Calculated properties

wurtzite Al0.67Sc0.33N doped with 4.17% Y on the cation sites, stress-free, one Al30Sc16Y2N48 SQS, homogeneous ferroelectric reversal along the path through the layered-hexagonal nonpolar reference; DFT-LDA (remark: not checked against measurements); activation barrier for ferroelectric switching: 51.9 meV per formula unit; energy of the polarization-reversed state with respect to the starting state, for a fixed dopant arrangement: 2.1 meV per formula unit
germanium (Ge) (Fd-3m), interstitial platinum at a coherent (111) twin boundary, q = 0; r2SCAN (VASP); Bader charge of Pt at the lowest-energy site in the fault: -0.7 e; distance from Pt to its nearest Ge neighbour at the most energetically favourable site in the fault: 2.487 Å; platinum Bader net charge away from the fault (bulk-like site): -0.7 e; distance from Pt to its nearest Ge neighbor in the bulk-like region far from the fault: 2.495 Å; V_rel (far from the fault): 17.5 Å³
amorphous In-Ga mixed oxide with a molar In-to-Ga ratio of 1:5, O atom (bonded to 3 Ga; 2.84 Å from the defect) at an O vacancy holding one H (charge -1; as H on metal; the missing O was bonded to 3 Ga; nearest metals Ga at 1.6 Å, In at 1.8 Å, Ga at 2.1 Å, Ga at 3.1 Å and Ga at 3.4 Å); r²SCAN (remark: such values missed their lab check; a learned potential made the glass; metals trap two of the electrons, and in HSE06 such forms are almost never as stable as charge +1); C_Q (e²qQ/h) of ¹⁷O: 6.67 MHz; EFG asymmetry parameter η: 0.58
the reaction Mo(C6H6)(NH3)* → Mo(C6H6)* + NH3* on Mo/N-terminated β-Mo2N(001); harmonic transition-state theory on rev-vdW-DF2 (remark: this method missed its lab check on barriers; the program warned about an electronic state); log10 of the backward rate constant in site⁻¹ s⁻¹ at 300 °C and unit coverages: 5.7
clean Pt(111) surface, reaction Ru(tmm)(CO)3 → C7H5O3Ru* + H* (by C-H scission; Ru(tmm)(CO)3 = tricarbonyl(trimethylenemethane)ruthenium) at a full inhibitor layer of ethanol (bound by EtOH → C2H5O* + ½ H2; 4.2 per nm²), 1.67 nm² periodic slab model; r2SCAN+rVV10 (remark: the reference layer relaxed to a lower form); transition-state C–H distance (reacting atoms): 1.69 Å; transition-state H–Pt distance (reacting atoms): 2.48 Å; transition-state C–Pt distance (reacting atoms): 2.01 Å
a free-standing (011) film of 8 cation layers cut from polar orthorhombic (Pca21) ZrO2, polar axis c, at -1.5% biaxial strain, with 1 × (OH⁻ added on the positive face and H⁺ added on the negative face) per 37 Å² cell; r2SCAN on r2SCAN+rVV10 geometries (remark: not checked against measurements); specific surface energy (mean of both faces, relative to the equally strained crystal and free H2O at 0 K): 1.11 J/m^2; energy relative to the bulk monoclinic (P21/c) phase without strain and free H2O at 0 K: 390.1 meV per cation; energy of the bulk counterpart under the same strain above the strain-free bulk P21/c phase: 72.9 meV per cation
lanthanum palladium germanide LaPd2Ge2 (I4/mmm), cell and coordinates from the r²SCAN meta-GGA; r2SCAN + spin-orbit coupling + Boltzmann transport with a constant relaxation time (remark: the same calculation in r2SCAN missed its lab check on Hall coefficients for a constant mean free path); ordinary Hall effect (OHE) coefficient in a weak a-axis magnetic field at 295 K (negative for electrons): 2.16 ×10⁻¹⁰ m³/C; low-field ordinary Hall coefficient RH at 295 K for B ∥ c: -2.14 ×10⁻¹⁰ m³/C; ordinary Hall coefficient R0 in the weak-field limit at 295 K, averaged over directions (negative for electron-like carriers): 0.725 ×10⁻¹⁰ m³/C
an isolated pair of neutral Li and Ca atoms, lowest electronic state found, spin-unrestricted; scalar-relativistic r2SCAN; ⟨S²⟩ at 1.3 Å: 3.75; ⟨S²⟩ at 1.4 Å: 3.75; ⟨S²⟩ at 1.5 Å: 3.75; ⟨S²⟩ at 1.6 Å: 3.75; ⟨S²⟩ at 1.8 Å: 0.95; ⟨S²⟩ at 2 Å: 0.97
W(110) with adsorbed WBr5; rev-vdW-DF2 (remark: some starts fell apart, so it may be short-lived); ΔE_ZPE,ads: 0.01 eV; net Bader charge of the adsorbate: -1.43 e; adsorption-induced work function shift Δφ for a surface area of 1.14 nm² per adsorbate: 0.24 eV; maximum harmonic vibrational wavenumber of the adsorbate: 209 cm⁻¹
intermetallic Mo5Al22 (Fdd2); rev-vdW-DF2; minimum Al-Al distance: 2.635 Å; d_min(Al-Mo): 2.628 Å
adsorbed tungsten cluster of 2 atoms on single-layer WSe2, without surface reaction; rev-vdW-DF2 (remark: the same calculation in r2SCAN+rVV10 missed its lab check; rests on an intact structure that is metastable against reacting with the surface); energy of the heaped or upright form less the flat-lying form: 0.11 eV
free-standing (100) slab of antipolar orthorhombic (Pbca) HfO2 with 6 cation layers, Miller indices referred to a 10.0 × 5.2 × 5.0 Å cell, NH substituted for O, 2 per 26 Å² surface cell on each side; LDA on r2SCAN+rVV10 geometries (remark: not checked against measurements); specific surface energy (mean of both faces, relative to the crystal and free NH3 and H2O at 0 K): 3.06 J/m^2; excess energy over the bulk monoclinic (P21/c) polymorph and free NH3 and H2O molecules at 0 K: 866.5 meV per cation; energy of the parent bulk crystal relative to the bulk monoclinic (P21/c) phase: 28.9 meV per cation; formation energy per NH replacing one O of the pristine slab, using NH3 and producing H2O (negative if favorable): 0.734 eV
V_O–2H complex near the interface of a-Al2O3 on a-InGaZn4O7, 1.9 Å deep in a-Al2O3, measured from interface 1; r²SCAN (remark: one site in one model; one charge is only metastable; the passivant doesn't stay bonded at the defect; its depth differs with its charge; the same calculation in HSE06 missed its lab check); defect level (+4/+2) above EV of a-InGaZn4O7: 1.49 eV
acid dissociation [MoF(OH)3(H2O)2] ⇌ [MoF(OH)4(H2O)]⁻ + H⁺ in water; PBE0-D3(BJ)/SMD//B3LYP-D4 with no outer waters and a literature proton hydration energy (remark: the same calculation in ωB97M-V/SMD missed its lab check; the method's mean absolute error on like measurements is 4.1 log units); acidity constant pK_a at 25 °C: 8.7
amorphous mixed oxide of indium, gallium and zinc in the atomic proportions 3:2:1, metal with a share of the trapped electrons at interstitial H (charge -1; with two electrons trapped on metals); r2SCAN ΔSCF (remark: not checked against measurements; a learned potential made the glass; without the cell's charged background, about 0.2 eV higher per unit of positive charge; some sites may ionize in a larger cell; most sites include a lasting rearrangement of the glass; most sites are probably less stable than at charge +1); In 3d core-level shift (CLS) averaged over 15 In sites and referenced to the mean In binding energy in the defect-free film: -0.33 eV; minimum In 3d core-level shift (CLS) across 15 In sites, referenced to the mean In binding energy in the defect-free film: -0.84 eV; XPS binding-energy shift of In 3d from the indium average in the defect-free film (highest value among 15 sites where the probed atom is In): -0.02 eV; average In 3d binding energy shift of the 8 In atoms coordinated by 4 O, with respect to the In average in the defect-free film: -0.39 eV; average In 3d binding energy shift of the 4 In atoms coordinated by 5 O, with respect to the In average in the defect-free film: -0.31 eV
splitting of the silicon–hydrogen bond of Si(GeH3)2(SiH3)–H (a cluster mimicking SiGe) by HF dissolved in water, explicit solvation by 3 further H2O, 1 mol dm⁻³ etchant, by an associative mechanism; B3LYP-D4/C-PCM (remark: this method missed its lab check); Gibbs free energy rise ΔG (25 °C, between the two barrier-defining points of ωB97M-V): 102.0 kJ mol⁻¹